B3LYP-D4/C-PCM with no outer waters gives the aqueous [Sn(NO$_3$)(H$_2$O)$_3$]⁺ ion (roughly square pyramidal, singlet, ligand bound by 2 O; ligand, in any protonation state: nitrate) a O-H bond length of the most positive H of 0.974 Å, a zero-point energy of 231.0 kJ/mol and a coordination number of Sn of 5. r²SCAN predicts that N occupying the oxygen site in amorphous 2:1:1 In-Ga-Zn oxide (at an O site originally bonded to Zn at 1.97 Å, In at 2.16 Å, In at 2.18 Å, In at 2.26 Å) (remark: a learned potential made the glass; not checked against measurements, and a related check on crystals missed; a single hole may be bound too weakly; one site in one model) has a transition level below conduction band (+1/0) of 1.01 eV, a transition level below conduction band (0/-1) of 0.62 eV, a transition level above valence band (+1/0) of 0.31 eV and a transition level above valence band (0/-1) of 0.70 eV. r²SCAN + Boltzmann transport with a constant mean free path predicts that NbPd$_2$ (Immm, orthorhombic) (r2SCAN structure, axes a < b < c) (remark: not checked against measurements) has a transverse orbital magnetoresistance Δρ/ρ (averaged over three axes, with field times mean free path at 100 T nm) of 0.44 %, a transverse orbital magnetoresistance Δρ/ρ (averaged over three axes, with field times mean free path at 1000 T nm) of 17 %, a longitudinal orbital magnetoresistance Δρ/ρ (averaged over three axes, with field times mean free path at 100 T nm) of 0.40 % and a longitudinal orbital magnetoresistance Δρ/ρ (averaged over three axes, with field times mean free path at 1000 T nm) of 13 %. B2GP-PLYP-D3(BJ)//ωB97X-D3(BJ) gives the unimolecular decomposition of SbBr$_3$(g) to SbBr$_2$(g) and Br(g) (remark: not checked against measurements) a bond dissociation energy at 0 K of 2.74 eV. binary-encounter-Bethe (BEB) theory on Hartree-Fock orbitals with an ωB97M-V threshold predicts that gaseous SiH2I (name: iodosilyl radical) (remark: not checked against measurements) has an electron-impact ionization rate coefficient (Maxwellian electrons, kT = 2 eV) of 5.5e-16 m³/s, an electron-impact ionization rate coefficient (Maxwellian electrons, kT = 3 eV) of 3.7e-15 m³/s, an electron-impact ionization rate coefficient (Maxwellian electrons, kT = 5 eV) of 2e-14 m³/s and an electron-impact ionization rate coefficient (Maxwellian electrons, kT = 10 eV) of 8.6e-14 m³/s. r²SCAN on r²SCAN+rVV10 geometries gives a Si atom (in ClSi; bonded to Cl, and to 2 Ru of the surface) of reacted Si2Cl6 (split into Cl3Si2 (on Ru) and 3 × Cl (on Al and Ru)) on RuAl(110) (clean surface) (coverage 1.00 per nm²) (remark: other products may be lower) a Bader charge of Si (ground state) of 1.32 e, a Bader charge of Si (with the core hole, counting its charge) of 0.29 e and an adsorbate's gain of Bader electrons with the core hole (which overstates the charge transfer) of 1.76. GGA-PBEsol gives CaHfO$_3$ perovskite ((110) film at +2% biaxial strain, space group Pnma, pseudocubic axes a ≤ b) (remark: the same calculation in PBEsol on the r2SCAN+rVV10 structure missed its lab check) an optical permittivity along a of 4.45, an optical permittivity along b of 4.45 and an optical permittivity along c of 4.42. ωB97X-D3(BJ) gives gaseous GaMe(NHMe)⁻ (singlet, anion of: methyl(methylamido)gallium) a Hirshfeld charge on the Ga atom of -0.18 e, a Hirshfeld charge on the methyl ligand of -0.40 e and a Hirshfeld charge on the methylamido ligand of -0.42 e. HISS gives technetium replacing hafnium in monoclinic hafnium oxide (P2_1/c) (net spin 2 μB at charge +1 and 3 μB at charge 0) (remark: such values missed their lab check) an emission width at 0 K (electron capture at charge +1) of 0.62 eV. r²SCAN ΔSCF on HSE06 geometries predicts that an O atom (bonded to 1 Si at 1.58 Å and 1 Ga at 1.81 Å with an angle of 133°; 2.9 Å from the defect's centre; 3.2 Å into the amorphous SiO2 from the interface at the N face (000-1) of GaN) at interstitial H (charge -1; 4.0 Å into the amorphous SiO2 from the interface at the N face (000-1) of GaN) in a stack of SiO$_2$/GaN (polar faces) (remark: atoms' shifts narrowly missed their lab check; one small model of the interface; atoms move off their sites; not converged with the cell's size) has a core-level O 1s binding-energy shift (relative to the same atom without the defect) of -0.55 eV. a collision-limit estimate on ωB97M(2)//PBE0-D3(BJ) predicts that the gas-phase reaction AlMe2(SiH3) → AlMe(SiH3) + Me (remark: not checked against measurements) has a log10 of an upper bound on the high-pressure rate constant in s⁻¹ (200 °C) of -20.0, a log10 of an upper bound on the high-pressure rate constant in s⁻¹ (300 °C) of -13.4 and a log10 of an upper bound on the high-pressure rate constant in s⁻¹ (400 °C) of -8.7. r²SCAN + defect scattering theory gives Ar on Si's site in CoSi2 (Fm-3m) (remark: not checked against measurements) a residual resistivity in the dilute limit of 16.6 μΩ cm per at.%. r²SCAN predicts that an O atom (bonded to 2 In and 1 Ga; 2.57 Å from the defect) at interstitial H (charge -1; as H on metal; nearest metals In at 1.9 Å, In at 2.0 Å, Ga at 3.2 Å, Ga at 3.3 Å and Ga at 3.4 Å) in amorphous InGaZnO$_4$ (remark: not checked against measurements; a learned potential made the glass; usually not the lowest form at this charge; includes a lasting rearrangement of the glass; without the cell's charged background, about 0.2 eV higher per unit of positive charge; with the core hole its sign may differ) has an initial-state O 1s binding-energy shift (relative to its element's mean in the defect-free film) of -0.47 eV and an initial-state O 1s binding-energy shift (relative to the same atom without the defect) of -0.28 eV. r²SCAN+rVV10 gives HfO$_2$, tetragonal, S.G. P42/nmc, cation sites 6.25% Al and 6.25% Nb (stress-free, one quasi-random Hf28Al2Nb2O64 cell) (remark: not checked against measurements; the tetragonal cell is distorted, and is tetragonal only on average; the cell is held, and may deform if free) a mean optical permittivity of 4.71. CCSD(T)//ωB97X-D3(BJ) gives TiF$_4$ + SiCl$_3$ → TiF$_3$ + SiCl$_3$F (abstraction, gas phase) (remark: the same calculation in ωB97M-V missed its lab check on transition metals' reaction enthalpies) a reaction enthalpy at 298 K of -103.2 kJ/mol. rev-vdW-DF2//r²SCAN+rVV10 gives the reaction MoCl5 → MoCl4* + Cl* at a full inhibitor layer of 1,2,4-triazole (bound by triazole → C2H3N3*; 2.7 per nm²), less one molecule per cell, on bare tungsten(110) (1.48 nm² cell) (remark: not checked against measurements) a transition-state energy (relative to the separated reactants) of -6.01 eV, an activation barrier (from the adsorbed state) of 0.19 eV, a shift of the transition-state energy by the inhibitor (inhibited less uninhibited surface, each at its best site) of 0.13 eV and a reaction energy (from the separated reactants to the adsorbed products) of -6.06 eV. RPBE//rev-vdW-DF2 gives the reaction Ti(N(CH3)2)2Cl* + AlH(CH3)2Cl* → TiH(N(CH3)2)2Cl* + Al(CH3)2Cl* on Al-terminated γ-TiAl(110) (remark: a bond is so stretched that an adsorbate may be little more than its pieces; the barrier may be far too high, as the path may not begin at the reactant's lowest pose) an activation barrier from the separately adsorbed reactants of 0.93 eV. rev-vdW-DF2 predicts that CH$_3$NC(CH$_3$)NCH$_2$* → CH$_3$CNCH$_2$* + CH$_3$N* on Ni/Si-terminated NiSi(111) (remark: this method missed its lab check; the surface itself rearranges) has an activation barrier from the adsorbed reactant of 1.14 eV and an energy of the transition state relative to the gas-phase reactant of -2.13 eV. ωB97X-D3(BJ) gives gaseous Zr(CH2Ph)Cl3 (name: (benzyl)trichlorozirconium) a Zr-C distance (center to ligand) of 2.230 Å, a shortest Zr-Cl distance (center to ligand) of 2.328 Å, a longest Zr-Cl distance (center to ligand) of 2.366 Å, a smallest C-Zr-Cl angle of 101 degrees, a largest C-Zr-Cl angle of 129 degrees and a smallest Cl-Zr-Cl angle of 106 degrees. r²SCAN-D4//ωB97X-D3(BJ) predicts that the gas-phase dissociative ionization e⁻ + RuF6 → RuF5 + F⁺ + 2 e⁻ (remark: not checked against measurements) has a thermochemical threshold energy at 0 K of 19.92 eV. B2GP-PLYP-D3(BJ)//ωB97X-D3(BJ) predicts that gaseous Mo(OMe)3 (name: trimethoxomolybdenum) has an electronic energy of the doublet relative to the quartet of 0.38 eV. r²SCAN on HSE06 geometries gives a nearest-neighbor Fe$_{\mathrm{i}}$–B$_{\mathrm{Si}}$ pair in diamond cubic elemental silicon (charge 0, spin 3/2, about C3v symmetry, nucleus: Si with 4 Si at 2.36 to 2.39 Å and 1 Fe at 2.81 Å, 2.81 Å from the atom with the most spin, mean of 3 alike) (remark: the isotropic part lacks core polarization) an isotropic ²⁹Si hyperfine coupling a of -6.19 MHz and an axial ²⁹Si hyperfine coupling b (A∥ = a + 2b) of 1.00 MHz. ωB97M-V//ωB97X-D3(BJ) predicts that the gas-phase silylation Pt(CH3)3Cp + SiH4 → Pt(SiH3)(CH3)3 + CpH (remark: not checked against measurements) has an activation enthalpy at 298 K (from separated reactants, singlet path) of 139.9 kJ/mol. rev-vdW-DF2 predicts that C$_2$H$_5$/Ru(10$\bar{1}$1) (0.93 nm² cell) has a work function (7.6 per nm²) of 3.64 eV, a mean Bader charge per adsorbate (7.6 per nm²) of -0.28 e, a work function (8.6 per nm²) of 3.46 eV, a mean Bader charge per adsorbate (8.6 per nm²) of -0.28 e, a work function (9.7 per nm²) of 3.40 eV and a mean Bader charge per adsorbate (9.7 per nm²) of -0.28 e. r²SCAN+rVV10 predicts that a near-interface Ga dangling bond backed by three N, Si$_3$N$_4$ on the polar faces of Al$_{0.25}$Ga$_{0.75}$N (0.6 Å into the Al0.25Ga0.75N from interface 1, the metal face, (0001), of Al0.25Ga0.75N against Si3N4, total charge 0, reaction: among the atoms of Ga• + HF, a step that breaks Al-H and N-H and forms H-H) (remark: one path at one site in one model; a carrier stays in the bands, so the reacting atoms have another charge; not checked against measurements) has a reaction energy (final less initial state) of 0.89 eV. ωB97M-V//ωB97X-D3(BJ) predicts that YH$_2$(NH$_2$)⁻(g) → YH(NH$_2$)⁻(g) + H(g) (remark: not checked against measurements) has a dissociation energy at 0 K of 2.85 eV. rev-vdW-DF2 on r²SCAN+rVV10 geometries predicts that Mg adatom on free-standing N-doped monovacancy graphene, with the 3 atoms around the C vacancy replaced by N (remark: the same calculation in r2SCAN+rVV10 missed its lab check) has a binding energy (at its deepest site, against the free atom, positive if bound) of 3.39 eV, an energy relative to the free atom (at the transition state for passing through) of -1.28 eV, an energy relative to an adatom on the pristine sheet (at its deepest site) of -3.24 eV and an energy relative to an adatom on the pristine sheet (at the transition state for passing through) of -1.13 eV. RPBE gives lithium metaniobate (R3c, rhombohedral) (LiNbO3-type structure, in shear on (01-12) along [01-1-1], other stresses relaxed) a true shear stress (at 8.4% shear strain) of 4.64 GPa, a true shear stress (at 8.8% shear strain) of 4.57 GPa, a true shear stress (at 9.2% shear strain) of 4.26 GPa, a true shear stress (at 9.6% shear strain) of 3.50 GPa and a true shear stress (at 10.5% shear strain) of -4.76 GPa. HSE06 predicts that Cl on O's site in rutile SnO2 (P42/mnm) (remark: a further charge may be stable; this method missed its lab check) has a highest stable charge of 1 e and a lowest stable charge of 0.00 e. HSE06-D3//r²SCAN+rVV10 gives SiMe3(OEt) adsorbed on amorphous SiO2 with 4.1 OH per nm² (coverage 0.69 per nm², intact) (remark: the same calculation in r2SCAN+rVV10 missed its lab check; one small patch, and a learned potential made the glass; the surface is metastable, as it has a lower form) an adsorption energy (negative if bound) of -1.13 eV. PBEsol on r²SCAN geometries gives Ta on Cu's site at the coherent twin boundary on (111) in Cu (Fm-3m) (remark: not checked against measurements) a segregation energy (on the site nearest the fault plane, negative if bound) of 0.044 eV and a segregation energy (on the lowest site near the fault, negative if bound) of -0.012 eV. r²SCAN ΔSCF gives an O atom (bonded to 1 W at 2.05 Å and 2 Zr at 2.14 to 2.19 Å; 2.6 Å from the defect's centre; 2.0 Å into the orthorhombic Hf0.5Zr0.5O2 from the electrode's outer plane that the polarization points towards) at H on O's site (1.1 Å outside the electrode's outer plane that the polarization points towards) in a stack of orthorhombic Hf0.5Zr0.5O2 between W(001) electrodes with 6.0 more O per nm² (remark: atoms' shifts narrowly missed their lab check; one small model of the interface; the stack has a lower, rebuilt form; includes a wider rearrangement of the stack) a core-level O 1s binding-energy shift (relative to the same atom without the defect) of 0.44 eV.